formula & case & theory & germanium-73 quadrupole coupling constant (QCC) [MHz] & spin density integrated over the atom's Voronoi cell [electrons] \\
\hline
rutile GeO2 & gold on the germanium site (Au_Ge), charge -1, spin 1, about D2h symmetry, nucleus: Ge with 6 O at 1.82 to 1.94 Å, 2.92 Å from the atom with the most spin, mean of 2 alike & DD-PBE0 on HSE06 geometries & -31.2 & -0.001 \\